DFT results

1. half-Heusler RuNbSb (F4̄3m), (001) plane strained biaxially by -2.4%: PBEsol on HSE06 bands + SOC hole mobility at 300 K (mean over directions) 122.5 cm²/(V s), hole mobility at 300 K (in the strained plane, on average) 101.9 cm²/(V s), hole mobility at 300 K (normal to the strained plane) 163.8 cm²/(V s)